K2Ni9In2Sn5 (P-3m1); r²SCAN+rVV10; formation enthalpy -0.17 eV atom⁻¹
Gd3Lu5Sc2H10O10 (P-4m2); HSE06; formation enthalpy -2.31 eV atom⁻¹